Calculated properties

[phonons alone in r²SCAN, at 300 K] LiTi4N4 (space group I4/m, tetragonal), spin-orbit: if heavy: phonon-limited electrical resistivity at 300 K (r2SCAN, including any spin-orbit correction) = 21.28 μΩ cm, electron λ_mfp (300 K, r2SCAN, any SOC correction applied) = 6.3 nm